Computed values

* orthorhombic TaWCo4 (Cmmm, No. 65): PBEsol volume 12.3 Å³ per atom